Simulation summary

r2SCAN+rVV10 gives Sc5Na2S6 in #166 a shear elastic modulus of 21 GPa and a modulus of elasticity in tension of 56 GPa.

DFT (r2SCAN) gives ScMg3N3 in #194 a shear elastic modulus of 94 GPa and a modulus of elasticity in tension of 231 GPa.

DFT (r2SCAN) predicts that Ni17Ti6Ge4Si3 in #107 has a shear elastic modulus of 91 GPa and a modulus of elasticity in tension of 238 GPa.

r2SCAN+rVV10 predicts that Ca2HgSn in Fm-3m has a shear elastic modulus of 32 GPa and a modulus of elasticity in tension of 77 GPa.